Computed values

compound, space group, case, method, remark, result, measured
NiPd3Co4, #38, "biaxial ε∥ = -3%, (001) plane", PBE, -, average DOS within approximately ±0.2 eV of the Fermi level 0.942 states/eV per atom; spin polarisation in the vicinity of the Fermi level -69.45 %; max. atomic spin moment ms 1.840 Bohr magnetons, -
ZnO, F-43m, -, rigid-ion Morse (force field), -, G_Hill 37.99 GPa; E_Hill 105.2 GPa; elastic modulus C11 171.8 GPa; elastic modulus C12 141.4 GPa; elastic modulus C44 68.87 GPa; Poisson's ratio (Voigt–Reuss–Hill average) 0.384, "ZnO (P63mc): shear modulus = 44.2 GPa, Poisson's ratio = 0.34; ZnO (hexagonal, P63mc): Young's modulus = 122 GPa (293 K, polycrystal average from single-crystal data)"
Si2VMo2N5, #160, -, PBE, -, average DOS within approximately ±0.2 eV of the Fermi level 0.440 states/eV per atom, -
ZnBa3P2S, #123, at p = 0.5 GPa, PBE, -, volume 33.5 Å^3/atom, -
tantalum arsenide, #187, "biaxial ε∥ = -3%, (0001) plane", PET-MAD-S 1.6 (machine-learned potential), -, lowest zone-center optical phonon frequency (negative if imaginary) 244.1 cm⁻¹, -
PtMnGeSi, #4, -, PET-OMat-S (machine-learned potential), -, lowest zone-center optical phonon frequency (negative if imaginary) 84.79 cm⁻¹, -
NiCo2RuSi8, #12, -, PBEsol, -, average DOS within approximately ±0.4 eV of the Fermi level 0.359 states/eV per atom, -
iron monoantimonide, #194, (10-10)-layered antiferromagnetic order, PBEsol, -, crystallographic density Dx 8.711 g/cc; mean nearest-neighbor separation 2.547 Å, "FeSb (hexagonal, P63/mmc): density = 8.05 g/cm³ (X-ray diffraction)"
Hg2BaAs2, #139, -, WC, -, volume 25.0 Å^3/atom, -
In4As3Sb, #8, "biaxial ε∥ = +2%, (001) plane", PBEsol, -, length of lattice vector a 16.57 Å; lattice parameter b 4.464 Å; unit-cell edge length c 7.511 Å; crystallographic density Dx 5.500 g/cc; mean nearest-neighbor separation 2.674 Å; d_min(As–first shell) 2.651 Å, -
TiTeSe, #156, using the PdTeSe cell parameters, r2SCAN+rVV10, -, mean Fermi speed 2.346 10⁵ m/s, -
VNbO5, #9, "ε_[001] = +4.5%, uniaxial", PET-OMat-S (machine-learned potential), -, volume 12.2 Å^3/atom, -
Hg2SSe, P1, -, PBEsol, -, volume 27.2 Å^3/atom, -
In8CdNi, #21, -, r2SCAN, -, average DOS within approximately ±0.2 eV of the Fermi level 0.409 states/eV per atom, -
Li2NF, #187, at p = 5 GPa, PBEsol, -, volume 8.2 Å^3/atom, -
Ga3In2B3N8, #6, -, PBE0@PBE, -, calculated lowest direct bandgap 2.223 eV, -
Al2GaInO6, #146, "R3 ordered phase, 62% dissimilar pairs", PBEsol, -, "E_rel (reference: R3 ordering, 25% unlike pairs) 7.362 meV atom⁻¹", -
Al2NCl, #31, -, LDA, -, ΔHf -1.07 eV atom⁻¹, -
AlIn3P4, #25, -, PBEsol, -, "G_Hill 35.15 GPa; E_Hill 90.57 GPa; Poisson's ratio (Voigt–Reuss–Hill average) 0.288; Vickers hardness predicted by an empirical model 5.308 GPa; speed of sound (longitudinal, polycrystalline) 5.254 km/s", -
TaNbP2, P-6m2, -, PET-MAD-S 1.6 (machine-learned potential), -, elastic modulus C44 168.5 GPa, -
calcite-type indium borate, -, "biaxial ε∥ = -1.5%, (10-10) plane", r2SCAN, -, CBM effective mass 0.45 mₑ, -
ScInCu2O4, #164, -, PBEsol, -, CBM effective mass 0.49 mₑ, -
ScB3N4, #156, -, LDA, doubtful: it includes the strain energy of another functional's geometry, ΔHf -1.11 eV atom⁻¹, -
B2 osmium monosilicide, -, -, LDA, without LO-TO splitting, highest Γ-point phonon frequency 246 cm⁻¹, -